Simulation summary

Calculations on the V$_{\mathrm{O}}$–V$_{\mathrm{O}}$ pair in o-HfO$_{2}$ (Pca2$_{1}$) (ground-state structure at each charge state q) with DFT-HSE06 (remark: the supercell may bias an open shell's anisotropy; not checked against measurements) yield a lowest principal value of the elastic dipole tensor for q = +1, E$_{F}$ = E$_{VBM}$ (positive = expansive) of -5.1 eV, an intermediate principal double-force moment of the defect (elastic dipole, positive = expansive), charge +1, Fermi level at the top of the valence band of -3.5 eV and an elastic dipole tensor, max. principal value (q = +1, E$_{F}$ at VBM, > 0 for expansion) of -2.4 eV.
With DFT (LDA), we obtain for polar orthorhombic (Pca21) ZrO2 with Si on 6.25% of the cation sites ((001) film at -2% biaxial strain, one quasi-random Zr30Si2O64 cell, single domain, axis 1 the long one and 3 along the polarization as counted from fluorite) (remark: not checked against measurements; functionals disagree widely) a d$_{33}$,eff of a clamped film along the film normal of -4.82 pm/V.
With DFT-r2SCAN, we obtain for a Ga atom (neighbours O at 1.80, 1.82, 1.85 and 1.92 Å; nearest metal Ga at 2.93 Å; 2.25 Å from the defect) at an O vacancy holding one H (charge 0; as H on metal; the missing O was bonded to 3 Ga; nearest metals Ga at 1.1 Å, Ga at 1.8 Å, Ga at 3.0 Å, Ga at 3.5 Å and Ga at 3.7 Å) in non-crystalline Ga$_{2}$O$_{3}$ (remark: not checked against measurements; a learned potential made the glass; this method's Ga and In couplings were 30 to 70% too small in two measured radicals; the isotropic part lacks core polarization; this form is never the stable one in HSE06) an A$_{iso}$(⁶⁹Ga) of -24.4 MHz, a ⁶⁹Ga principal hyperfine coupling (smallest in magnitude) of -21.4 MHz, a ⁶⁹Ga hyperfine coupling A$_{yy}$ (intermediate-magnitude principal value) of -25.7 MHz and a gallium-69 principal hyperfine parameter A of largest magnitude of -26.2 MHz.
With LAK on r2SCAN geometries, we obtain for an O atom (bonded to 2 In, 1 Ga and 1 Zn; 2.67 Å from the defect) at an O vacancy holding one H (charge -1; as H on metal; the missing O was bonded to 1 In, 1 Ga and 1 Zn; nearest metals Ga at 1.8 Å, Zn at 2.1 Å, In at 2.3 Å, Zn at 2.9 Å and Zn at 3.2 Å) in low-density a-InGaZnO$_{4}$ model with ρ = 5.24 g·cm⁻³ (remark: such values missed their lab check; a learned potential made the glass; it may ionize in a larger cell; metals trap two of the electrons, and in HSE06 such forms are almost never as stable as charge +1) a ¹⁷O NMR quadrupolar coupling parameter C_Q of 3.72 MHz.
Calculations on the gas-phase dissociation Mo(NtBu)2(NH2) → Mo(NtBu)2 + NH2 with ωB97M-V//ωB97X-D3(BJ) (remark: not checked against measurements; a ground state's spin is unsure) yield an energy required to break the bond at T = 0 K of 4.08 eV.
With harmonic transition-state theory on RPBE//rev-vdW-DF2, we obtain for the reaction Ru(dmbd)(CO)3* → Ru(CO)3* + dmbd* on Ru(10-11) (dmbd: 2,3-dimethylbutadiene) (remark: it probably has a faster way to split; only an estimate, as no saddle converged) a log10 k$_{f}$(200 °C) in s⁻¹ of 9.0, a log10 k$_{f}$(300 °C) in s⁻¹ of 10.0, a log10 k$_{f}$(400 °C) in s⁻¹ of 10.7 and a log10 of the reaction probability per gas-surface collision at 300 °C of 0.0.
Calculations on the gas-phase reaction in which NH$_{3}$ adds oxidatively to the acetylacetonato complex Ir(acac)(CO) to produce IrH(acac)(NH$_{2}$)(CO) (acac: acetylacetonate) with ωB97M-V//ωB97X-D3(BJ) (remark: this method missed its lab check on transition metals' reaction enthalpies; a species has a lower, rearranged form) yield a heat of reaction ΔH at 298 K of -129.3 kJ mol⁻¹, a reaction Gibbs free energy (T = 100 °C, p = 1 bar) of -72.3 kJ mol⁻¹, a reaction Gibbs free energy (T = 200 °C, p = 1 bar) of -57.0 kJ mol⁻¹, a reaction Gibbs free energy (T = 300 °C, p = 1 bar) of -41.8 kJ mol⁻¹ and a reaction Gibbs free energy (T = 400 °C, p = 1 bar) of -26.9 kJ mol⁻¹.
With rev-vdW-DF2//r2SCAN+rVV10, we obtain for the reaction Al* + 3 F* + 2 NH3(g) → Al vacancy + AlF3(NH3)2(g) at a top Al atom (originally bonded to 4 F and 2 O) on AlOF in the amorphous phase (reconstructed surface, 1.39 nm² cell) (remark: not checked against measurements; one site of one small amorphous model) an overall reaction energy per atom removed of 2.12 eV.
With LDA on r2SCAN+rVV10 geometries, we obtain for a free-standing wurtzite (P6_3mc) ZnO(0001) slab with 7 cation layers (bare surfaces) (remark: not checked against measurements; unsure, as the film's gap is nearly or fully closed in r2SCAN+rVV10) an electron potential energy in vacuum outside the positive polar surface minus that outside the negative one of -3.82 eV.
Calculations on the Ti$_{\mathrm{i}}$ defect in 4H-CSi (4H polytype, charge +3, spin 1/2, about Cs symmetry, nucleus: C with 4 Si at 1.84 to 1.89 Å, 3.92 Å from the atom with the most spin) with DFT-HSE06 yield a principal ¹³C hyperfine coupling constant of smallest magnitude of 9.54 MHz, a ¹³C hyperfine tensor eigenvalue with the second-largest absolute value of 9.59 MHz, a largest-magnitude principal value of the ¹³C hyperfine tensor of 13.4 MHz and a part of the ¹³C hyperfine constant a$_{iso}$ due to core-electron spin polarization of -0.92 MHz.
With r2SCAN+rVV10, we obtain for the band of the symmetric Si-Cl stretch of Cl bonded to Si (mixed with the Si-Si stretch of SiH bonded to two Cl and Si; one mode per cell) at the reacting site after the step SiH2Cl2(g) → SiHCl2* + H* (at two neighbouring top atoms (bare Si and bare Si)) on otherwise H-covered Si(111) (1.2 nm² cell) (remark: the product may have lower forms) a mean internuclear distance r of the bonds taking part in the stretch of 2.054 Å, a bond-projected interatomic force constant in Cartesian coordinates of 14.5 eV/Å² and a contribution of the assigned motion to the band of 56 %.
With r2SCAN+rVV10, we obtain for the reaction pyridine → C5H5N(H)* (in which the surface's O-H bond parts, with what it took from the surface in brackets) on amorphous TiO$_{2}$ surface with an OH density of 4.1 nm⁻² (1.46 nm² periodic slab model) (remark: one patch of a glass that a learned potential made) an interatomic distance across the newly formed N–H bond in the relaxed product of 1.07 Å.
With r2SCAN+rVV10, we obtain for a surface Mo atom (bonded to H and 10 Mo, and to 2 C of the adsorbate; 0.2 Å above the adsorbate-free surface's top heavy atom) beside intact adsorbed (benzene)(1,3-cyclohexadiene)ruthenium on bare Mo(110) (coverage 0.89 per nm²) (remark: partly dissociated, with a bond stretched by over 18%) a Mo–H bond length of 2.01 Å, a smallest bond length d(Mo–Mo) of 2.70 Å, a longest Mo–Mo bond length of 3.24 Å, a shortest Mo(surface)–C(adsorbate) bond length of 2.19 Å and a maximum Mo–C bond distance to the adsorbate of 2.48 Å.
With r2SCAN+rVV10, we obtain for an isolated slab of 8 cation layers cleaved from bulk α-Al$_{2}$O$_{3}$ (corundum, R$\bar{3}$c) along the (0001) plane (Miller indices referred to a 4.8 × 4.8 × 13.0 Å cell, under +2% biaxial strain, clean surfaces) (remark: not checked against measurements) an effective coordination number (ECoN) of cation layer 1, counted from the surface (average of the two surfaces) of 4.3, an effective coordination number (ECoN) of cation layer 2, counted from the surface (average of the two surfaces) of 5.9, an effective coordination number (ECoN) of cation layer 3, counted from the surface (average of the two surfaces) of 5.8 and an effective coordination number (ECoN) of cation layer 4, counted from the surface (average of the two surfaces) of 5.8.
With HSE06 on r2SCAN geometries, we obtain for an O atom (bonded to 2 In and 1 Zn; to 3 In and 1 Zn without the defect; 3.34 Å from the defect) at an O vacancy (charge 0; the missing O was bonded to 3 In and 1 Zn; nearest metals In at 1.9 Å, In at 2.0 Å, In at 2.4 Å, Zn at 2.7 Å and Ga at 3.6 Å) in a-InGaZnO (In:Ga:Zn = 4:1:1) (remark: such values missed their lab check; a learned potential made the glass; it may ionize in a larger cell) a ¹⁷O NMR quadrupolar coupling parameter C_Q of 6.04 MHz.
With ωB97X-D3(BJ), we obtain for gaseous TiCl2(NH2)⁺ (singlet, cation of: amidodichlorotitanium) a Ti–Cl interatomic distance (central atom to ligand) of 2.117 Å, a Ti–N distance of 1.797 Å, a Cl-Ti-Cl bond angle of 121 degrees, a smallest Cl–Ti–N bond angle of 112 degrees and a maximum Cl-Ti-N angle of 113 degrees.
With optB88-vdW//rev-vdW-DF2, we obtain for the reaction Ir(Me-amd)(CO)* → Ir(Me-amd)* + CO* on Si-terminated IrSi(011) (axes b < a < c) (Me-amd: N,N'-dimethylacetamidinate) (remark: this method puts whole depositions too far uphill) a reaction energy with each species adsorbed separately of 0.58 eV.
With ωB97X-D3(BJ), we obtain for the saddle point of the gas-phase MoO$_{2}$Br$_{2}$ + SiH$_{3}$OH → MoO$_{2}$(OSiH$_{3}$)Br + HBr reaction (singlet path; second reactant: a molecular model of a lone silanol, in its smallest model; surface modeled: silica) an abs(ν$_{imag}$) of 762 1/cm and a total Hirshfeld charge of the reactant 1 fragment of 0.00 e.
Calculations on the Cu-Au-Sn compound CuAuSn (I4/mmm) ((001) single crystal, transport along [100], fully diffuse surface scattering (p = 0)) with r2SCAN + a Boltzmann size-effect model (remark: not checked against measurements; its bulk resistivity comes from a calculation that missed its lab check) yield a thin-film resistivity at 295 K and 5 nm thickness of 15.2 micro-ohm cm, a thin-film resistivity at 295 K and 10 nm thickness of 12.1 micro-ohm cm and a thin-film resistivity at 295 K and 20 nm thickness of 10.5 micro-ohm cm.
As measured, TaSi2 (P6222) has a work function of 4.71 eV (298 K). Calculations on a (10$\bar{1}$1) slab of tantalum silicide TaSi$_{2}$ (P6$_{4}$22) (outer planes as cut: Si/TaSi/Ta/TaSi at depths of 0.0/0.5/1.1/1.7 Å) with rev-vdW-DF2 (remark: not checked against measurements) yield a work function of 4.73 eV.
Calculations on a surface Co atom (bonded to 7 Si, and to Si of the adsorbate; 0.4 Å below the adsorbate-free surface's top heavy atom) beside reacted SiMe2Cl2 (split into C2H6ClSi (on Co) and Cl (on Co and Si)) on bare CoSi2(111), ending in a Si-Co-Si trilayer (coverage 0.91 per nm²) with RPBE ΔSCF on r2SCAN+rVV10 geometries (remark: its lab check passed, but had no case like this; its calibration, in a metal, may not carry over; other products may be lower) yield a Co 2p3/2 core-level binding energy (CLBE, Fermi-level reference, aligned to one measured peak) of 778.61 eV.
With DFT-HSE06, we obtain for the Te$_{\mathrm{O}}$ defect in baddeleyite (O$_{2}$Zr) (O site with 4 Zr ligands, mean bond length 2.21 Å, net spin moment 1 μB when the charge is +3 and 0 μB when it is +2, metastable geometry at charge +2) (remark: it has rearranged away from the named sites; one charge is never the lowest (negative U); such values missed their lab check) a ΔE$_{rel}$ at q = +3, initial geometry q = +2 of 1.14 eV, a Huang–Rhys factor in charge state +3, starting from the geometry of charge state +2 of 35, a 1D effective phonon energy ħΩ, charge +3, +3/+2 CCD of 28 meV, a ΔE$_{rel}$ at q = +2, initial geometry q = +3 of 1.30 eV, a Huang–Rhys factor in charge state +2, starting from the geometry of charge state +3 of 40 and a 1D effective phonon energy ħΩ, charge +2, +3/+2 CCD of 28 meV.
With rev-vdW-DF2, we obtain for the band of the O-H stretch of weakly hydrogen-bonded OH bonded to Si (2 modes per cell) at the reacting site before the step O-H* + SiMe3Cl → O-SiMe2Cl* + CH4 on α-cristobalite SiO2(101) with 4.9 single silanols per nm² (1.6 nm² cell) (remark: not checked against measurements) an IR intensity per cell with the field normal to the surface of 34 km/mol.
With LC-ωPBE-D3(BJ)/SMD//B3LYP-D4, we obtain for Ga–N bond breaking mediated by two HF in the GaN model compound Ga(OH)$_{2}$(H$_{2}$O)-NHGa(OH)$_{2}$(H$_{2}$O) in water (route starting with metal binding of the new group, in 1 M pre-associated etchant with 3 extra explicit solvent waters) (remark: this method missed its lab check; includes the metal's uptake of water; the metal may hold too few waters; forms with a further bridge, which can be much lower, were left out) a free energy of the pre-reaction complex with respect to the isolated reactants at 25 °C of -21.3 kJ mol⁻¹, a relative Gibbs energy of TS1 (Ga-F bond forming and H transfer, 25 °C, separated reactants taken as zero) of -6.8 kJ mol⁻¹, a Gibbs free energy of the first intermediate (bond intact, new non-water ligand on the metal) relative to the separated reactants at 25 °C of -36.6 kJ mol⁻¹, a Gibbs free energy of TS2 (Ga–F bond formation) relative to the separated reactants at 25 °C of -1.5 kJ mol⁻¹, a second-intermediate free energy referenced to the free reactants (bond not yet broken, entering group other than water bonded to the metal, 25 °C) of -49.3 kJ mol⁻¹ and a Gibbs free energy of the product complex relative to the separated reactants at 25 °C of -64.1 kJ mol⁻¹.